{"formula": "TiO2(110) (rutile, initially clean) following 1:2 O-to-F exchange of 2.6 O/nm²", "case": "surface unit cell of 1.15 nm²", "xc": "HSE06//r2SCAN+rVV10", "remark": "sensitive to the slab's thickness", "shift of the vacuum level from the unmodified surface (against the potential deep in the slab) [eV]": 0.94}
{"formula": "hydroxylated bixbyite In2O3(111) (3.4 bridging OH nm⁻²) after exchange of 1.1 OH nm⁻² for Br", "case": "surface unit cell of 1.78 nm²", "xc": "RPBE//r2SCAN+rVV10", "shift of the vacuum level from the unmodified surface (against the potential deep in the slab) [eV]": 0.70}
{"formula": "AlN(10-10), starting from the clean surface, with 2.2 N per nm² each exchanged for 3 Cl", "case": "surface unit cell of 0.93 nm²", "xc": "rev-vdW-DF2//r2SCAN+rVV10", "shift of the vacuum level from the unmodified surface (against the potential deep in the slab) [eV]": 1.64}
{"formula": "β-Si3N4(0001) (6.0 NH2/nm², 6.0 NH/nm²) after F substitution of 6.0 NH2/nm²", "case": "surface unit cell of 1.50 nm²", "xc": "HSE06//r2SCAN+rVV10", "shift of the vacuum level from the unmodified surface (against the potential deep in the slab) [eV]": 2.11}
{"formula": "2D MoS2 (one monolayer thick) after swapping 2.9 S atoms per square nanometre for Cl", "case": "surface unit cell of 1.40 nm²", "xc": "r2SCAN+rVV10", "shift of the vacuum level from the unmodified surface (against the potential deep in the slab) [eV]": -0.13}
{"formula": "Si(111), with one H on each top Si atom, after adsorbing 6.9 H per nm²", "case": "1.15 nm² cell", "xc": "r2SCAN+rVV10", "remark": "a rebuilt layer, which a real surface needn't reach; this method missed its lab check on level shifts", "shift of the vacuum level from the unmodified surface (against the potential deep in the slab) [eV]": 0.10}
{"formula": "amorphous HfO2 with a starting OH coverage of 6.7 nm⁻² and an adsorbed HCl loading of 0.8 nm⁻²", "case": "surface unit cell of 1.20 nm²", "xc": "HSE06//r2SCAN+rVV10", "remark": "a rebuilt layer, which a real surface needn't reach; one patch of a glass that a learned potential made", "shift of the vacuum level from the unmodified surface (against the potential deep in the slab) [eV]": 0.31}
{"formula": "HCl-modified hydroxylated α-cristobalite SiO2(101), starting from 4.9 single silanols per nm² and adsorbing 0.6 HCl per nm²", "case": "surface unit cell of 1.63 nm²", "xc": "HSE06//r2SCAN+rVV10", "shift of the vacuum level from the unmodified surface (against the potential deep in the slab) [eV]": -0.01}